Simulation summary

DFT (PBEsol) run on Y3Cu (P4/mmm) finished: N(E) within ~0.2 eV of E_F = 1.343 states/eV per atom, average v_F = 2.552 10⁵ m/s
DFT (r2SCAN) run on Ca2MgAu (P4/mmm), (110) surface, 10.2 Å film (remark: doubtful) finished: N(E) within ~0.2 eV of E_F = 0.804 states/eV per atom
hybrid DFT (HSE06) run on Pd5Mo, (10-10) slab, t_film ≈ 8 Å, surface ∥ parent {11-20}_hex finished: N(E) within ~0.2 eV of E_F = 0.512 states/eV per atom
DFT (PBEsol) run on MnMgGe(1 0 0) (#129), film 3.8 angstroms in thickness finished: N(E) within ~0.2 eV of E_F = 0.748 states/eV per atom, spin polarisation near the Fermi level = -25.41 %, maximum spin magnetic moment on a single atom = 2.781 μ_B